vacancy-compensated Mg-doped Pca2₁ HfO2, Mg on 3.12% of cation sites and vacancies on 1.56% of O sites, (001) film under -3% biaxial strain, one quasirandom Hf31MgO63 supercell, lowest of the unconstrained polarization-reversal paths found, 32 f.u. reversed by HSE06 on r²SCAN+rVV10 geometries (remark: not checked against measurements; the path passes a structure below both polar states) → energy barrier for polarization reversal 29.1 meV per formula unit
self-trapped holes (a peroxide at charge +2) in amorphous In-Ga oxide (In:Ga = 2:1), on atoms within a few Å of an O site at the top of the valence band, originally bonded to Ga at 1.94 Å, In at 2.14 Å, In at 2.14 Å, Fermi level at the conduction band minimum, against the perfect film by HSE06 (remark: a learned potential made the glass; not checked against measurements, and a related check on crystals missed; one site in one model) → energy of formation for charge state +2 2.47 eV
SiC(ads) → C(ads) + Si(ads) on Rh(111) by harmonic transition-state theory on r²SCAN+rVV10//rev-vdW-DF2 (remark: the same calculation in rev-vdW-DF2 missed its lab check on barriers; the slab's lower magnetic state isn't used) → log10(kf/s⁻¹) at 200 °C 10.2, log10(kf/s⁻¹) at 300 °C 10.6, log10(kf/s⁻¹) at 400 °C 10.9, log10 kb (s⁻¹ per site, unit coverages) at 300 °C 5.8
cyclo[CH2CH2CH2CH2CH] adsorbed on Si-terminated C49-TiSi2(021) (axes a < c < b) by r²SCAN+rVV10//rev-vdW-DF2 (remark: the same calculation in rev-vdW-DF2 missed its lab check) → formation energy with CH4(g) and H2(g) as reference states 3.40 eV
transition state of the gas-phase oxidative addition NbCp(CO)3 + Si2H6 → Nb(SiH3)2Cp(CO)3, singlet PES by ωB97X-D3(BJ) → interatomic distance of the Si–Si bond undergoing cleavage 2.38 Å, Si-Si Mayer bond order (breaking bond) 0.77, Nb-Si distance (shorter forming bond) 2.85 Å, Nb-Si Mayer bond order (shorter forming bond) 0.35, Nb-Si distance (longer forming bond) 3.09 Å, Nb-Si Mayer bond order (longer forming bond) 0.28
otherwise H-covered Si(110), reaction SiH3Cl(g) → SiH3* + Cl* (dissociative adsorption) at two bonded surface atoms (bare Si and bare Si), 1.25 nm² cell by transition-state theory on HSE06-D3(BJ)//r²SCAN+rVV10 (remark: r2SCAN+rVV10 missed its lab check on barriers) → log₁₀ of the rate of crossing the barrier from the gas, per free site, in s⁻¹, at p = 1 Torr and T = 400 °C 4.0, log₁₀ of the rate of crossing the barrier from the gas, per free site, in s⁻¹, at p = 1 Torr and T = 600 °C 3.5, log₁₀ of the rate of crossing the barrier from the gas, per free site, in s⁻¹, at p = 1 Torr and T = 800 °C 3.3, log₁₀ of the rate of crossing the barrier from the gas, per free site, in s⁻¹, at p = 1 Torr and T = 1000 °C 3.1, log10 k_ads→TS (k in s⁻¹) at 400 °C 11.0, log10 k_ads→TS (k in s⁻¹) at 600 °C 11.2
intermediate of the gas-phase ligand exchange Rh(CH2CHCHCH2)Cp + Al(CH3)3 → Rh(CH2CHCHCH2)(CH3) + Al(CH3)2Cp, S = 0, new bonds formed and old bonds not yet broken by ωB97X-D3(BJ) → Al-C bond distance (bond that forms during the reaction) 2.15 Å, Al-C Mayer bond order (bond formed by the reaction) 0.76
HfO2(-111) (monoclinic, clean surface), one impact of a neutral 5 eV F atom, incident along the normal, aimed at a point 0.1 Å from the highest Hf atom, on a line that passes 1.69 Å from O at the top and 0.10 Å from Hf 0.9 Å below the top, slab at 0 K, depths below the host's highest atom, negative above it by r²SCAN molecular dynamics (remark: the total energy wasn't well conserved; one trajectory, not a mean) → slab kinetic energy at 1.2 fs 0.00 eV, slab kinetic energy at 9.9 fs 0.00 eV, slab kinetic energy at 18.3 fs 0.02 eV, slab kinetic energy at 26.2 fs 0.10 eV, slab kinetic energy at 34.9 fs 0.69 eV, slab kinetic energy at 38.9 fs 1.91 eV
interstitial H near the SiO2/Si0.75Ge0.25(001) interface, with the Si0.75Ge0.25 strained to Si, 6.8 Å into the Si0.75Ge0.25 from interface 2, bonded to 1 Ge + 1 Si at charge +1, bonded to 1 Si at charge -1, Fermi level at the VBM of Si0.75Ge0.25, against H2 molecules by r²SCAN (remark: one site in one model; its depth differs with its charge; not checked against measurements) → formation energy for a defect charge of -1 1.83 eV
HfO2 in the polar orthorhombic Pca2_1 structure with Y replacing 6.25% and Sc replacing 6.25% of the cations, charge-balanced by vacancies on 3.12% of the O sites, zero stress, one Hf28Y2Sc2O62 special quasirandom structure (SQS) by r²SCAN+rVV10 → ECN(O) 3.4, average length of bonds to O 2.130 Å
CuAl2-type In2Ag, DFT-r2SCAN optimised crystal structure by HSE06 + Boltzmann transport with a constant mean free path (remark: not checked against measurements) → three-axis average of the transverse orbital MR at a field-mean free path product of 100 T nm 3.6 %, three-axis average of the transverse orbital MR at a field-mean free path product of 1000 T nm 76 %, longitudinal orbital magnetoresistance Δρ/ρ at Bℓ = 100 T nm, averaged over three axes 2.1 %, longitudinal orbital magnetoresistance Δρ/ρ at Bℓ = 1000 T nm, averaged over three axes 33 %
alpha-quartz silicon dioxide (space group No. 154), vacancy–H defect pair (V_{O}–H_{i}), charge 0, spin 1/2, about C1 symmetry, nucleus: O with 2 Si at 1.62 to 1.63 Å, 1.63 Å from the atom with the most spin by HSE06 (remark: this charge is never the stable one) → atomic p spin population ρp (PAW sphere) 0.049 electrons
amorphous In-Ga-Zn oxide (In:Ga:Zn = 1:4:1), O atom (neighbours Ga at 1.99 Å (which has 4 O), In at 2.10 Å (5 O), In at 2.19 Å (6 O), In at 2.23 Å (6 O); 2.78 Å from the defect) at an O vacancy (charge +1; the missing O was bonded to 2 Ga; nearest metals Ga at 1.9 Å, Ga at 2.4 Å, Zn at 2.7 Å, Ga at 2.9 Å and Zn at 3.0 Å) by HSE06 on r²SCAN geometries (remark: not checked against measurements; a learned potential made the glass; this form is never the stable one in HSE06) → ¹⁷O isotropic hfcc -90.0 MHz, principal ¹⁷O hyperfine coupling constant of smallest magnitude -80.0 MHz, principal ¹⁷O hyperfine coupling constant of intermediate magnitude -80.0 MHz, largest-magnitude principal value of the ¹⁷O hyperfine tensor -111 MHz
amorphous TiO2 with 4.1 OH/nm², reaction O-H* + Ru(PhEt)(Et-chd) → O-Ru(Et-chd)(PhEt·H)* (Ru(PhEt)(Et-chd) = (1-ethyl-1,4-cyclohexadiene)(ethylbenzene)ruthenium), simulation cell cross-section 1.46 nm² by r²SCAN+rVV10 (remark: one patch of a glass that a learned potential made; the saddle covers only part of the step) → H–C separation at the saddle point for the bond that forms 1.14 Å, Ru–O separation at the saddle point for the bond that forms 3.32 Å, dTS(O–H) of the bond cleaved in the reaction 1.87 Å, minimum possible magnitude of the transition state's imaginary frequency 89 cm^-1
wurtzite-type Ga0.75Sc0.25N with indium substituted on 8.33% of the cation sites, cell and ions relaxed to zero stress, one Ga32Sc12In4N48 SQS cell, single ferroelectric domain by r²SCAN+rVV10 → e33 (clamped-ion) -0.87 C m⁻², ionic contribution to the piezoelectric coefficient e33 2.41 C m⁻², elastic stiffness coefficient C33, clamped-ion contribution 372 GPa
the aqueous cleavage of the Si-O bond of Si-OH at a corner of the cage Si4O6, whose other corners bear H (a cluster model of SiO2) by HF, 3 further explicit waters, etchant at 1 mol/L, associative path by ωB97M-V/SMD//B3LYP-D4 (remark: this method missed its lab check) → ΔE(IM3, adduct) relative to separated reactants -57.5 kJ mol⁻¹, electronic energy of the fourth transition state relative to the separated reactants (Si-O breaks and H transfer) -24.6 kJ/mol
amorphous Si3N4, surface groups: 4.3 NH2/nm² + 4.3 NH/nm², reaction Ru(tmm)(CO)3 → Ru(tmm)(CO)2* + CO (Ru(tmm)(CO)3 = tricarbonyl(trimethylenemethane)ruthenium) at a full inhibitor layer of hexafluoroacetylacetone (enol) (bound by Hhfac + NH2* → C5HO2F6* + NH3; 1.7 per nm²), less one molecule per cell,, 1.16 nm² supercell, gas pressure 10 Pa by transition-state theory on ωB97M-V//r²SCAN+rVV10 (remark: not checked against measurements; an unconfirmed saddle; its edge-sharing tetrahedra may be unusually reactive; one patch of a glass that a learned potential made; the slab has a lower form; with estimated vibrations) → Arrhenius activation energy Ea with the adsorbed state as initial state, T = 250 °C 1.80 eV, log10[k(250 °C)/s⁻¹] for the adsorbed precursor state reacting -3.9, log10(k_rev/s⁻¹) at 250 °C 4.9, base-10 logarithm of the reactive sticking coefficient, 250 °C -14.5
amorphous phase of In-Ga-Zn-O with 2:1:1 cation stoichiometry, Ga atom (with a share of the trapped electrons; neighbours O at 2.01, 2.04, 2.05 and 2.13 Å; nearest metal Zn at 2.69 Å; 1.56 Å from the defect) at an O vacancy (charge 0; the missing O was bonded to 2 Ga and 1 Zn; nearest metals Zn at 1.5 Å, Ga at 1.6 Å, Ga at 2.3 Å, Ga at 2.5 Å and Ga at 3.4 Å) by LAK ΔSCF on r²SCAN geometries (remark: not checked against measurements; a learned potential made the glass) → gallium 2p core-level binding energy minus its mean value in the film without defects -0.31 eV
saddle point for the gas-phase TaF5 + SiH2I2 → TaF4I + SiH2FI ligand-exchange reaction, singlet PES by ωB97X-D3(BJ) → incipient Si–F bond distance 1.83 Å, Mayer's bond order for the nascent silicon-fluorine bond 0.56
(2×2)-O_fcc/Ir(111) at θ_O = 0.25, Al atom (in C4H10Al; bonded to 2 C, and to O and 2 Ir of the surface) of reacted AlEt3 (split into C4H10Al (on Ir and O) and C2H5 (on O)), adsorption density 0.98 nm⁻² by PBEsol ΔSCF on r²SCAN+rVV10 geometries (remark: not checked against measurements; other products may be lower) → core-level Al 2p3/2 binding-energy shift (relative to Al bonded to 3 C in gaseous AlEt3, after adding the adsorbate-free surface's work function) -0.46 eV
bare TiN (100) substrate, C atom (in C9H17HfN2; bonded to 3 H and N; one of 4 alike) of the adsorbed product of the step HfCp(NMe2)3 → Hf(C5H5)(NMe2)2* + NMe2*, adsorption density 0.86 nm⁻² by r²SCAN+rVV10 (remark: the program warned about the relaxation's electronic state; the product may have lower forms) → distance from C to its nearest bonded H neighbour 1.08 Å, longest C–H bond 1.10 Å, internuclear distance of the carbon-nitrogen bond 1.46 Å, z coordinate relative to the highest non-hydrogen atom of the slab without adsorbate 2.9 Å
cassiterite (stannic oxide), Mn diffusing interstitially, path: the lowest for long-range travel along one line, charge +3 by PBEsol (remark: the supercell may bias an open shell's anisotropy; not checked against measurements) → lowest eigenvalue of the saddle-point elastic dipole tensor relative to the orientation-averaged ground state (positive for lattice expansion) 0.5 eV, middle principal value of the elastic dipole difference between the transition state and the orientational average of the ground state, positive for expansion 2.3 eV, ΔP_max, largest principal elastic dipole of the transition state after subtracting the orientation-averaged ground-state dipole (positive for dilatation of the crystal) 2.3 eV
Hf_Zr at the 180° domain wall on (100) in polar orthorhombic Hf0.5Zr0.5O2 (space group Pca2_1), tetragonal pattern preserved, polar layers aligned, layered cation ordering alternating along c, charge state 0, defect at (0.5, 0, 0.5) in the nonpolar parent cell, one defect per 51 Å² of wall area, wall motion with O remaining inside its cation tetrahedron by HSE06 on r²SCAN+rVV10 geometries (remark: not checked against measurements; the fixed cell favours places midway through a step; depends on the cell's width) → Ea for the wall step through the defect, easier direction 0.325 eV, Eb (wall step through the defect, harder direction) 0.325 eV, overall energy barrier for the domain wall to pass the defect, easier direction 0.331 eV, overall barrier to wall passage through the defect, higher-barrier direction 0.332 eV
the gas-phase ion-pair formation e⁻ + Ru(C2Me2)(CO)3 → Ru(C2Me2)(CO)2⁻ + CO⁺ + e⁻, C2Me2: 2-butyne by PBE0-D3(BJ)//ωB97X-D3(BJ) (remark: not checked against measurements) → thermochemical threshold at 0 K 14.25 eV
TiSb2 (space group I4/mcm), r2SCAN structure by r²SCAN + Boltzmann transport with a constant mean free path (remark: this method missed its lab check) → weak-field ordinary Hall coefficient at 295 K with the magnetic field along the a axis -77.9 ×10⁻¹⁰ m³/C, low-field ordinary RH (295 K, H ∥ c) 32.6 ×10⁻¹⁰ m³/C, ordinary ⟨RH⟩ (295 K, B → 0, orientation average) -41.1 ×10⁻¹⁰ m³/C
SiH3SiHSiH3* → SiH3SiH* + SiH3* on Si-terminated RhSi(011) (MnP-type, b < a < c) by r²SCAN+rVV10//rev-vdW-DF2 (remark: the same calculation in rev-vdW-DF2 missed its lab check; an adsorbate has partly split) → Ea from the adsorbed reactant 0.58 eV
N on O's site in amorphous InGaZnO4 of low density (5.53 g/cm³), at an O site originally bonded to Zn at 1.82 Å, Ga at 1.90 Å, In at 2.21 Å, In at 2.49 Å by r²SCAN (remark: a learned potential made the glass; not checked against measurements, and a related check on crystals missed; one site in one model) → O vacancy filling energy relative to ½N2 (q = 0 empty, q = -1 filled, EF at the CBM, negative if exothermic) -0.26 eV, O vacancy filling energy relative to ½N2 (q = +2 empty, q = -1 filled, EF at the CBM, negative if exothermic) -0.25 eV
gas-phase reaction Hf(NMe2)3(OH) → Hf(NMe2)3 + OH by r²SCAN-D4//PBE0-D3(BJ) (remark: not checked against measurements) → enthalpy of bond dissociation at 298 K 537.6 kJ mol⁻¹
the gas-phase dissociative ionization e⁻ + IrHCl → IrCl + H⁺ + 2 e⁻ by PBE0-D3(BJ)//ωB97X-D3(BJ) (remark: not checked against measurements) → thermochemical threshold at 0 K 16.49 eV
dissociation of adsorbed CNH into CN* and H* on Si-terminated t-MoSi2(112) (tetragonal) by r²SCAN+rVV10//rev-vdW-DF2 (remark: not checked against measurements) → ΔE_rxn (species adsorbed separately) -0.18 eV
SiO2/Si(111) interface with a nearby oxygen vacancy, within a-SiO2, 1.0 Å beyond interface 2, first shell of 2 Si by TASK (remark: one site in one model; shallow levels aren't counted) → charge state stable for all Fermi levels in the Si band gap 0.00 e
Sn-substituted HfO2 (monoclinic, P21/c) with a Sn cation fraction of 6.25%, Hf30Sn2O64 SQS supercell, one configuration, matched to the polar phase's (111) plane at -2% biaxial strain, own lowest-energy orientation by r²SCAN+rVV10 (remark: the monoclinic phase is strongly distorted) → density 10.056 g/cc, ω_eff of the polar phonons 315 cm^-1